Computed values

HSE06 (relaxed in HSE06) gives fluorine interstitial (F_i) in a-In-Ga-Zn-O with In:Ga:Zn = 1:2:1 (site where it relaxes to a fluoride ion in charge state -1, d(F–Zn) = 1.97, 2.10 Å, d(F–Ga) = 1.99 Å, EF = E_CBM, μ_F = ½E(F2)) (remark: a learned potential made the glass; not checked against measurements; one site in one model) a formation energy of the defect in the -1 charge state of -3.22 eV.
HSE06 gives interstitial In atom in the vicinity of the a-HfO2/a-In3GaZn2O8 interface (1.0 Å into the amorphous HfO2 from interface 1, bonded to 4 O at charge +3, bonded to 1 In + 3 O at charge +1, Fermi level at the VBM of amorphous In3GaZn2O8, against tetragonal In) (remark: one site in one model; includes a wider rearrangement of the stack; not converged with the cell's size; a hybrid's energy for a metal is a doubtful reference; not checked against measurements) a formation energy, charge state +3 of -5.41 eV and a formation energy, charge state +2 of -3.27 eV.
HSE06 predicts that an O vacancy near the interface of Al2O3 on As-terminated In0.5Ga0.5As(001) (2.1 Å into the amorphous Al2O3 from interface 2, the lower As-terminated (001) face of In0.5Ga0.5As against Al2O3, at a site bonded to 3 Al, Fermi level at the VBM of In0.5Ga0.5As, against O2 molecules) (remark: one site in one model; not checked against measurements) has a formation energy, charge state 0 of 5.74 eV.
r²SCAN gives N substituting for O near the SiO2/Al0.25Ga0.75N interfaces on both polar faces (5.5 Å into the amorphous SiO2 from interface 2, the N face, (000-1), of Al0.25Ga0.75N against SiO2, at a site bonded to 2 Si, Fermi level at the VBM of Al0.25Ga0.75N, against N2 molecules and O2 molecules) (remark: one site in one model; not checked against measurements) a formation energy, charge state +1 of 3.70 eV and a formation energy, charge state 0 of 5.36 eV.
rev-vdW-DF2 gives TaI2 adsorbed on Al-terminated Al3Ta(110) precovered with 9.3 C per nm² (slab cell with a surface area of 1.4 nm²) (remark: this method missed its lab check on clean surfaces; the surface itself rearranges; the layer rearranges into a lower form than its reference; a pose with a barely broken bond is lower; an adsorbed state may be short-lived; the layer has a lower arrangement that the search missed; the search may have missed a lower arrangement of the layer; may include a further rebuilding of the surface) a formation energy relative to Ta(s), HI(g) and H2(g) of -4.37 eV.
RPBE//rev-vdW-DF2 predicts that CH adsorbed on the Ir(111) surface precovered with 9.7 × 10^14 O atoms/cm² (slab cell with a surface area of 1.03 nm²) (remark: the same calculation in rev-vdW-DF2 missed its lab check on clean surfaces; the layer rearranges into a higher form than its reference, and a lower one may exist; the search may have missed a lower arrangement of the layer) has a formation energy (reference species: CH4(g), H2(g)) of 1.95 eV and a change in adsorption energy relative to the clean surface (positive = weaker binding) of 1.13 eV.
optB88-vdW//rev-vdW-DF2 predicts that PH adsorbed on Co/Si-terminated CoSi2(110) (remark: the same calculation in rev-vdW-DF2 missed its lab check) has a formation energy (reference species: PH3(g), H2(g)) of -0.86 eV.
HSE06+D3(BJ) gives S-on-O substitution near the interface between an amorphous HfO2 overlayer and a MoS2 monolayer (0.9 Å into the amorphous HfO2 from interface 2, at a site bonded to 3 Hf, Fermi level at the VBM of monolayer MoS2, against orthorhombic S8 and O2 molecules) (remark: one site in one model; includes a wider rearrangement of the stack; not checked against measurements) a formation energy, charge state +1 of 1.35 eV.
rev-vdW-DF2 predicts that cyclo[CH2CHCHCHCHCHCHCH] adsorbed on Al/Cu-terminated η2-CuAl(001) (axes b < c < a) (remark: this method missed its lab check) has a formation energy (reference species: CH4(g), H2(g)) of 7.98 eV.
r2SCAN+rVV10//rev-vdW-DF2 gives atomic Ni adsorbed on Si-terminated NiSi2(111) precovered with 5.2 CH3 per nm² (1.15 nm² cell) (remark: the same calculation in rev-vdW-DF2 missed its lab check on clean surfaces) a formation energy with respect to Ni(s) of -0.48 eV and a change in adsorption energy relative to the clean surface (positive = weaker binding) of -0.20 eV.
rev-vdW-DF2 gives CH3CHOH adsorbed on the (0001) face of ruthenium after preadsorption of 1.9 C5H4CH3 groups per nm² (slab cell with a surface area of 1.59 nm²) (remark: this method missed its lab check on clean surfaces) a formation energy (gas-phase references: CH4, H2O, H2) of 1.39 eV.
rev-vdW-DF2 predicts that Al(N(CH3)2) adsorbed on Al/Rh-terminated RhAl(110) precovered with 15.8 Al per nm² (slab cell with a surface area of 1.01 nm²) (remark: this method missed its lab check on clean surfaces; the surface itself rearranges) has a formation energy ΔEf with respect to solid aluminum and gaseous CH4, NH3 and H2 of 0.97 eV and a change in adsorption energy relative to the clean surface (positive = weaker binding) of 1.03 eV.
optB88-vdW//rev-vdW-DF2 gives NbCp adsorbed on Si-terminated NbSi2(10-12) precovered with 15.6 Si per nm² (slab cell with a surface area of 1.53 nm²) (remark: the same calculation in rev-vdW-DF2 missed its lab check on clean surfaces; the layer is metastable) a formation energy relative to Nb(s), CH4(g) and H2(g) of 3.59 eV and a change in adsorption energy relative to the clean surface (positive = weaker binding) of 0.27 eV.
r²SCAN gives interstitial Cl in amorphous In-Ga-Zn oxide (In:Ga:Zn = 3:1:1) (at a site where it rests at charge -1 as a chloride ion, with Cl bonded to In at 2.52 Å, In at 2.56 Å, In at 2.71 Å, Fermi level at the conduction band minimum, against ½Cl2) (remark: a learned potential made the glass; not checked against measurements; one site in one model; includes a lasting rearrangement of the glass) a formation energy of the defect in the -1 charge state of -0.54 eV.
HSE06 gives an N vacancy near the interface of Si3N4 on the polar faces of Al0.25Ga0.75N (5.0 Å into the amorphous Si3N4 from interface 1, the metal face, (0001), of Al0.25Ga0.75N against Si3N4, at a site bonded to 3 Si, Fermi level at the VBM of Al0.25Ga0.75N, against N2 molecules) (remark: one site in one model; includes a wider rearrangement of the stack; not checked against measurements) a formation energy, charge state +1 of -3.20 eV, a formation energy, charge state 0 of -0.59 eV and a formation energy, charge state -1 of 2.62 eV.
optB88-vdW//rev-vdW-DF2 gives atomic O adsorbed on Mo(110) precovered with 1.7 acac per nm² (1.75 nm² cell, acac: acetylacetonate) (remark: the same calculation in rev-vdW-DF2 missed its lab check on clean surfaces; the search may have missed a lower arrangement of the layer) a formation energy (reference species: H2O(g), H2(g)) of -1.97 eV.
HISS predicts that an interstitial O2 molecule in amorphous In-Ga-Zn oxide (In:Ga:Zn = 1:4:1) (mean of sites neighboring voids, εF at the CBM, chemical potential set by O2 gas) (remark: a learned potential made the glass; not checked against measurements, and a related check on crystals missed; without dispersion) has a formation energy of the defect in the 0 charge state of 1.17 eV, a formation energy of the defect in the -1 charge state of -0.14 eV and a formation energy of the defect in the -2 charge state of -1.22 eV.
HISS predicts that zinc on the aluminum site near the interface of a-Al2O3 on a-InGaZnO4 (0.9 Å into the amorphous Al2O3 from interface 1, at a site bonded to 4 O, Fermi level at the VBM of amorphous InGaZnO4, against hcp Zn and fcc Al) (remark: one site in one model; includes a wider rearrangement of the stack; not converged with the cell's size; a hybrid's energy for a metal is a doubtful reference; not checked against measurements) has a formation energy, charge state +1 of 4.42 eV and a formation energy, charge state 0 of 6.41 eV.
optB88-vdW//rev-vdW-DF2 gives NiHCl adsorbed on Al-terminated NiAl(100) (remark: the same calculation in rev-vdW-DF2 missed its lab check) an energy of formation from Ni(s) and HCl(g) of -3.03 eV.
r2SCAN+rVV10//rev-vdW-DF2 predicts that N/Ti-terminated TiN(100) with adsorbed Ti(C6H6)2(NH3) (remark: the same calculation in rev-vdW-DF2 missed its lab check) has a formation energy ΔEf with respect to solid titanium and gaseous CH4, NH3 and H2 of 13.15 eV.
rev-vdW-DF2 gives atomic Ru adsorbed on Ru/Si-terminated CsCl-type RuSi(110) precovered with 4.1 F per nm² (0.97 nm² cell) (remark: this method missed its lab check on clean surfaces; the surface itself rearranges) a formation energy with respect to Ru(s) of 1.63 eV and a change in adsorption energy relative to the clean surface (positive = weaker binding) of -0.23 eV.
HISS predicts that an O vacancy near the interface of amorphous ZrO2 on amorphous Al2O3 (0.1 Å into the amorphous Al2O3 from interface 1, at a site bonded to 2 Al + 1 Zr, Fermi level at the VBM of amorphous ZrO2, against O2 molecules) (remark: one site in one model; includes a wider rearrangement of the stack; not converged with the cell's size; a lower structure may be missing; not checked against measurements) has a formation energy, charge state +2 of -2.55 eV.
RPBE//rev-vdW-DF2 gives H adatom on Rh(211) precovered with 9.4 CO per nm² (slab cell with a surface area of 1.07 nm²) (remark: the same calculation in rev-vdW-DF2 missed its lab check on clean surfaces) a formation energy relative to H2(g) of 0.03 eV and a change in adsorption energy relative to the clean surface (positive = weaker binding) of 0.46 eV.
RPBE//rev-vdW-DF2 predicts that atomic H adsorbed on Al/Ir-terminated IrAl(110) precovered with 5.9 Al(CH3) per nm² (1.02 nm² cell) (remark: the same calculation in rev-vdW-DF2 missed its lab check on clean surfaces) has a formation energy relative to H2(g) of -0.08 eV and a change in adsorption energy relative to the clean surface (positive = weaker binding) of 0.44 eV.